r²SCAN+rVV10 gives a gain peak (mostly the O-H stretch of weakly hydrogen-bonded OH bonded to Si; the 2nd highest in wavenumber of 3 such) in the infrared difference spectrum (after less before, reacting groups only, field normal to the surface, 20 cm-1 line width) of the step Zr-O-H* + HfCl4 → Zr-O-HfCl3* + HCl (earlier: ZrCl4 binds at O-H and loses Cl as HCl, then H2O replaces the grafted group's Cl with OH, releasing HCl (three times)) on (101) surface of α-cristobalite SiO2 with 4.9 Q³ silanols/nm² (simulation cell of 1.6 nm²) (remark: not checked against measurements; the product may have lower forms) an IR intensity increase ΔI per cell, as one line of the same peak height of 140 km/mol.